Computed values

C2H8Cl2MnN4O2 (Iba2) by r²SCAN+rVV10 => shear modulus 9.5 GPa, elastic modulus (E) 24.8 GPa, Poisson's ratio σ 0.31, theoretical density 2.04 g/cm^3, K 20.7 GPa, A$_{U}$ 1.9
LaSc$_{2}$Ag$_{2}$Sn$_{2}$ (R-3m, No. 166) by DFT-r2SCAN => shear modulus 40.3 GPa, elastic modulus (E) 101 GPa, Poisson's ratio σ 0.25, theoretical density 6.74 g/cm^3, K 67.2 GPa, A$_{U}$ 0.92
MgZr$_{3}$C (Pm-3m, No. 221) by DFT-r2SCAN => shear modulus 89.1 GPa, elastic modulus (E) 216 GPa, Poisson's ratio σ 0.21, theoretical density 5.30 g/cm^3, K 125 GPa, A$_{U}$ 0.08
Ni3PdGe4 (Pm) by DFT-r2SCAN => shear modulus 64.5 GPa, elastic modulus (E) 169 GPa, Poisson's ratio σ 0.31, theoretical density 8.48 g/cm^3, K 145 GPa, A$_{U}$ 1.3
Mg$_{2}$Ag$_{3}$ (I4/mmm, No. 139) by DFT-r2SCAN => shear modulus 22.6 GPa, elastic modulus (E) 61.7 GPa, Poisson's ratio σ 0.36, theoretical density 6.94 g/cm^3, K 76.1 GPa, A$_{U}$ 13
WMo$_{3}$Se$_{8}$ (P-6m2, No. 187) by r²SCAN+rVV10 => shear modulus 35.6 GPa, elastic modulus (E) 86.5 GPa, Poisson's ratio σ 0.22, theoretical density 7.39 g/cm^3, K 38.6 GPa, A$_{U}$ 4.1
Na$_{3}$U$_{2}$TiN$_{6}$ (C2/m, No. 12) by DFT-r2SCAN => shear modulus 49.9 GPa, elastic modulus (E) 130 GPa, Poisson's ratio σ 0.31, theoretical density 6.93 g/cm^3, K 98.8 GPa, A$_{U}$ 2.0
TiRuRhIn (F-43m, No. 216) by DFT-r2SCAN => shear modulus 98.4 GPa, elastic modulus (E) 255 GPa, Poisson's ratio σ 0.29, theoretical density 9.91 g/cm^3, K 207 GPa, A$_{U}$ 0.02
Ca2MgCu4Ga3 (P-4m2) by DFT-r2SCAN => shear modulus 23.0 GPa, elastic modulus (E) 62.2 GPa, Poisson's ratio σ 0.35, theoretical density 5.22 g/cm^3, K 71.1 GPa, A$_{U}$ 0.22
SmCoSi$_{3}$ (I4mm, No. 107) by DFT-r2SCAN => shear modulus 78.1 GPa, elastic modulus (E) 195 GPa, Poisson's ratio σ 0.25, theoretical density 6.14 g/cm^3, K 129 GPa, A$_{U}$ 0.01
AgPSe$_{2}$ (P2$_{1}$2$_{1}$2$_{1}$, No. 19) by r²SCAN+rVV10 => shear modulus 6.4 GPa, elastic modulus (E) 15.0 GPa, Poisson's ratio σ 0.17, theoretical density 4.83 g/cm^3, K 6.4 GPa, A$_{U}$ 3.9
La$_{2}$Ag$_{3}$InAl$_{4}$ (P-4m2, No. 115) by DFT-r2SCAN => shear modulus 41.9 GPa, elastic modulus (E) 107 GPa, Poisson's ratio σ 0.28, theoretical density 6.26 g/cm^3, K 79.4 GPa, A$_{U}$ 0.42